Computed values

SevenNet-l3i5 (machine-learned potential) gives PtAuZn<sub>2</sub>Ge<sub>2</sub> (space group R-3m) (remark: without LO-TO splitting) a highest Γ-point phonon frequency of 150 cm^-1.

PET-MAD-S 1.6 (machine-learned potential) predicts that TiMo (space group Imma) has a formation energy per atom of -0.17 eV atom⁻¹.